Within r²SCAN+rVV10, magnesium selenide (space group I-43m) is found to have a computed least direct gap of 3.52 eV. Measurements on MgSe (zinc blende, F-43m) find a band gap of 4.05 eV (300 K).